Simulation summary

compound  symmetry  system  theory  remark  result
a Si vacancy with added 3 H near the interface of amorphous SiO2 on amorphous InGaZnO4  -  1.8 Å into the amorphous SiO2 from interface 1  HSE  one site in one model; includes a wider rearrangement of the stack; not checked against measurements  ΔE of the passivation reaction with H2 molecules as reference, EF = midgap of a-InGaZnO4 (ΔE < 0 exothermic) -5.78 eV
CH3CH(CH3)OH(ads) → CH3C(CH3)OH(ads) + H(ads) on Mo(110) at a Br precoverage of 5.3 nm⁻²  -  in-plane cell area 1.12 nm²  r²SCAN+rVV10//rev-vdW-DF2  the same calculation in rev-vdW-DF2 missed its lab check on clean surfaces' barriers; the layer rearranges into a higher form than its reference, and a lower one may exist  forward barrier Ea,fwd, referenced to the adsorbed reactant 1.33 eV; transition-state energy relative to the gas-phase reactant 0.41 eV; ETS(covered) − ETS(clean), both relative to the gas phase 0.69 eV
aqueous cleavage of the Si-O bond of Si(OH)3-OGe(OH)3 (a cluster model of SiGe's oxide) by OH⁻ with N(CH3)4⁺  -  1 M pre-complexed etchant, +3 explicit H2O, associative route  LC-ωPBE-D3(BJ)/SMD//B3LYP-D4  this method missed its lab check; the change with temperature is unreliable  decadic logarithm of the Eyring–Polanyi rate per bond in s⁻¹ at 80 °C with the pre-formed etchant complex at 1 mol dm⁻³ 6.5
N-doped ZnSe (F-43m, 6.9×10²⁰ cm⁻³, 3.12% of Se sites substituted)  -  periodically repeated neutral dopants, lattice constants fixed at the undoped r2SCAN values  r²SCAN  the same calculation in HSE06 missed its lab check  SOC-induced change in optical effective mass (undoped host, rigid bands, same hole concentration) 22 %
reaction Co(iPr-amd)2* → Co(CH3CH(CH3)NC(CH2)NCH(CH3)CH3)(iPr-amd)* + H* on Si-terminated CoSi2(111) precovered with 4.0 I per nm²  -  1.49 nm² cell, iPr-amd: N,N'-diisopropylacetamidinate  optB88-vdW//rev-vdW-DF2  the same calculation in rev-vdW-DF2 missed its lab check on clean surfaces' barriers; it binds differently on the clean surface  ETS(covered) − ETS(clean), both relative to the gas phase 1.68 eV
molybdenum disilicide (MoSi2)  No. 139  point defect Cr_Mo  RPBE on r²SCAN geometries  not checked against measurements; may not be converged with the cell's size  dissolution energy of Cr with elemental bulk Cr and Mo as reference states 0.63 eV
the aqueous cleavage of the Ge-Ge bond of Ge(OGeH3)2(GeH3)-GeH3 (a cluster model of germanium under its native oxide) by HF  -  3 further explicit waters, etchant at 1 mol/L, associative path  ωB97M-V/C-PCM//B3LYP-D4  this method missed its lab check; rough, as its top isn't a saddle; ωB97M-V's barriers for Ge and SiGe are far above those from measured etch rates  effective activation Gibbs energy at 25 °C (maximum rise above the lowest preceding minimum, reactants included) 147.0 kJ/mol; lg(k/s⁻¹) per bond from Eyring theory at 25 °C and c(etchant) = 1 mol/L -13.0
amorphous In-Ga oxide (In:Ga = 1:1)  -  In atom (bonded to 6 O; 3.52 Å from the defect) at an O vacancy holding one H (charge +1; as H on metal; the missing O was bonded to 3 In and 1 Ga; nearest metals In at 2.0 Å, In at 2.1 Å, Ga at 2.4 Å, In at 2.6 Å and In at 3.8 Å)  r²SCAN  not checked against measurements; a learned potential made the glass; without the cell's charged background, about 0.2 eV higher per unit of positive charge; with the core hole its sign may differ  initial-state In 1s core-level binding energy shift relative to the In average in the defect-free film 0.03 eV; In 1s binding energy shift without final-state effects, relative to the same atom in the absence of the defect 0.06 eV
Hf_Mo with adjacent adsorbed H in monolayer 2H-MoSe2 without substrate  -  -  r²SCAN+rVV10  the same atoms are lower as another defect; not checked against measurements  formation energy when neutral (from hcp Hf, H2 gas and bcc Mo) -0.16 eV
(110) surface of RuAl with 4.0 terrace Cl per nm²  -  etch step *RuCl + *Cl → RuCl2(g) (the Ru is an adatom, and takes Cl from the terrace), surface area of 1.00 nm² per cell  rev-vdW-DF2//r²SCAN+rVV10  not checked against measurements; its electronic state is in doubt; r2SCAN+rVV10's magnetism here may be an artefact; the open-shell product is less sure  reaction energy including product desorption 5.09 eV; desorption energy of the gaseous product from its lowest adsorbed form found 4.61 eV
α-cristobalite SiO2(101) with 4.9 single silanols per nm²  -  reaction O-Zr(NEtMe)3* + H → O-Zr(NEtMe)2(NMeCHMe)* + H2 (hydrogen abstraction by a radical; following O-H* + Zr(NEtMe)4 → O-Zr(NEtMe)3* + HNEtMe; the grafted Zr is bonded to one O and one OH of the surface), 1.63 nm² cell  transition-state theory on HSE06-D3(BJ)//r²SCAN+rVV10  not checked against measurements; the saddle may be that of another motion  base-10 logarithm of the forward reaction rate (s⁻¹ per vacant site) for the gaseous reactant at 1 Torr and 100 °C 5.0; base-10 logarithm of the forward reaction rate (s⁻¹ per vacant site) for the gaseous reactant at 1 Torr and 200 °C 5.0; base-10 logarithm of the forward reaction rate (s⁻¹ per vacant site) for the gaseous reactant at 1 Torr and 300 °C 5.1; base-10 logarithm of the forward reaction rate (s⁻¹ per vacant site) for the gaseous reactant at 1 Torr and 400 °C 5.1
OH-terminated m-ZrO2(-111) (4.5 bridging OH nm⁻²)  -  surface O atom (bonded to H and Zr; accepting an H bond from N; 0.4 Å above the adsorbate-free surface's top heavy atom) beside intact adsorbed benzotriazole, areal coverage of 0.75 per square nanometer  r²SCAN+rVV10  at best metastable, as a reacted form is lower; a bond of the surface opens  bond length d(O-H) 0.96 angstrom; bond length d(O-Zr) 2.12 angstrom; H···acceptor distance of the hydrogen bond accepted from N 1.48 angstrom